{"compound": "quartz-type germania", "system": "pair made of Al incorporated on the Ge sublattice and Si incorporated on the Ge sublattice, charge +1, spin 1, about C1 symmetry, nucleus: O with 1 Si at 1.60 Å and 1 Ge at 1.76 Å, 4.94 Å from the atom with the most spin", "method": "HSE06 hybrid DFT", "local p-channel spin population (PAW-sphere projection) [electrons]": 0.056}
{"compound": "the reaction Al(CH3)2* + NiCl2* → Al(CH3)2Cl* + NiCl* on Al-terminated NiAl(100)", "method": "rev-vdW-DF2", "remark": "this method puts whole depositions too far uphill", "reaction energy with each species adsorbed separately [eV]": 0.03}
{"compound": "amorphous SiO2 with 4.1 OH per nm²", "system": "band of the Si-O stretch of OH bonded to Si (3 modes per cell) at the reacting site before the step O-H* + Si(nPr)(OMe)3 → O-Si(nPr)(OMe)2* + MeOH, 1.5 nm² cell", "method": "r2SCAN+rVV10", "remark": "such values missed their lab check in r2SCAN+rVV10; one small patch, and a learned potential made the glass; less sure, as it couples to atoms that were held", "intensity-weighted mean harmonic frequency [cm⁻¹]": 953, "harmonic band position after H → D exchange [cm⁻¹]": 945}
{"compound": "InGaZnO4 (R3m) with Ta on 4% of the In sites (4.9×10²⁰ cm⁻³)", "system": "crystal with Ga and Zn in separate layers, periodic array of neutral dopants, at the undoped r2SCAN lattice, no spin-orbit coupling", "method": "TASK on r2SCAN geometries", "remark": "the same calculation in HSE06 missed its lab check; the Fermi level is uncertain", "Fermi level with the valence band maximum set to zero [eV]": 3.578, "blue shift of the absorption edge [eV]": 0.915}
{"compound": "H/Si(110) surface, H-covered everywhere but the reaction site", "system": "reaction SnH4(g) → SnH3* + H* (dissociative adsorption) at two top atoms that face each other across a trough (bare Si and bare Si), in-plane supercell area 1.25 nm²", "method": "r2SCAN+rVV10", "ZPE(adsorbed state before reaction) − ZPE(separated reactants) [eV]": 0.01, "ΔE_ZPE of the product state, referenced to the separated reactants [eV]": 0.08}
{"compound": "sapphire (aluminum oxide)", "system": "interstitial Al, net magnetization 0 μB (q = -1), 1 μB (q = -2), metastable geometry for q = -1", "method": "HISS", "remark": "a lower electronic state was found; such values missed their lab check", "E(q = -1, Req of q = -2) − E(q = -1, Req of q = -1) [eV]": 2.13, "SHR in charge state -1, from the geometry of charge state -2": 44, "accepting-mode phonon energy ħΩ for charge state -1, along the -1/-2 configuration coordinate [meV]": 43, "accepting-mode phonon energy ħΩ for charge state -2, along the -1/-2 configuration coordinate [meV]": 52, "0 K emission peak width (FWHM) for capture of a VBM hole by the -2 charge state [eV]": 0.66}
{"compound": "the reaction HCOOH* → CHOH* + O* on Ru(10-15) precovered with 5.9 C2H5 per nm²", "system": "1.35 nm² cell", "method": "rev-vdW-DF2", "remark": "this method missed its lab check on clean surfaces' barriers; the layer has a lower arrangement that the search missed; the layer rearranges into a higher form than its reference, and a lower one may exist; the search may have missed a lower arrangement of the layer", "transition-state energy relative to the gas-phase reactant [eV]": 0.55, "TS energy shift, covered minus clean surface, gas-referenced [eV]": 1.11}
{"compound": "gas-phase dissociation BMe2(CH2Ph)⁻ (rearranged) → BMe2 + CH2Ph⁻", "method": "ωB97M-V//ωB97X-D3(BJ)", "remark": "not checked against measurements; the ion is at best metastable", "fragmentation energy at 0 K [eV]": 2.65}
{"compound": "gas-phase reaction MoOCl4 + SiH3OSiOSiH3 → MoO(SiCl(OSiH3)2)Cl3", "system": "second reactant: a molecular model of a twofold Si, which is a silylene; surface modeled: silica", "method": "transition-state theory with Eckart tunneling on PBE0-D3(BJ)//ωB97X-D3(BJ)", "remark": "not checked against measurements; overstated, as the saddle lies below the reactants", "log10 k_HPL at 100 °C (k in cm³/molecule/s)": -9.6, "log10 k_HPL at 200 °C (k in cm³/molecule/s)": -9.6, "log10 k_HPL at 300 °C (k in cm³/molecule/s)": -9.7, "log10 k_HPL at 400 °C (k in cm³/molecule/s)": -10.2}
{"compound": "gaseous Ti(NMe2)(OH)2", "system": "name: (dimethylamido)dihydroxotitanium", "method": "binary-encounter-Bethe (BEB) theory on G0W0 levels//ωB97X-D3(BJ)", "remark": "not checked against measurements", "peak electron-impact TICS [Å²]": 17.2, "electron kinetic energy at the ionisation cross-section peak (E_peak) [eV]": 80}
{"compound": "titanium trialuminide (Al3Ti)", "space_group": "#139", "system": "free-standing [110] nanowire (d = 0.47 nm), D022 (TiAl3-type), Al4Ti2, 6 atoms/period, alternative spin-polarized solution, maximum atomic moment 0.91 μB, total moment 1.84 μB", "method": "PBEsol on rescaled r2SCAN geometries", "remark": "partly reconstructed from the ideal cut", "energy per 6-atom cell relative to the spin state with moments of up to 1.21 μB summing to 2.52 μB [eV]": 0.011}
{"compound": "otherwise clean AlN(10-10) surface", "system": "reaction Al(CH3)2* → AlCH3* + CH3* (decomposition of an adsorbed fragment; the group's CH3 moves to a surface Al atom that is three or more bonds from its site, and its Al atom bonds to a surface N atom that is two bonds from its site) at two bonded surface atoms (Al-H and N-Al(CH3)2), A_cell = 1.23 nm²", "method": "r2SCAN+rVV10", "Δμz (outward), adsorbed-product state minus pre-step surface [e Å]": 0.11}